[TaF₂(OH)₃(H₂O)] (solvent: water) (distorted octahedral, singlet) was studied in ωB97M-V/SMD//B3LYP-D4 with no outer waters, where its lowest Wiberg bond order from Ta to F equals 0.62, its highest Wiberg bond order from Ta to F equals 0.64, its lowest Wiberg bond order from Ta to hydroxide equals 0.86, its highest Wiberg bond order from Ta to hydroxide equals 1.04 and its Wiberg bond order from Ta to water equals 0.29.